a-SiO2 with an OH site density of 4.1 sites/nm², reaction O-H* + MoO2Cl2 → O-MoO2Cl* + HCl at a full inhibitor layer of CF3COOH (bound by CF3COOH + OH* → C2O2F3* + H2O; 3.4 per nm²), less one molecule per cell,, 1.45 nm² cell, gas at 10 Pa | transition-state theory on ωB97M-V//r²SCAN+rVV10 (remark: not checked against measurements; one patch of a glass that a learned potential made; the slab has a lower form; with estimated vibrations) | log10 of the net rate per site in s⁻¹ at 250 °C, for this reaction in the absence of competing ones -4.1 | log10 of the net rate per site in s⁻¹ at 400 °C, for this reaction in the absence of competing ones -3.4 | log10 of the net rate per site in s⁻¹ at 550 °C, for this reaction in the absence of competing ones -3.0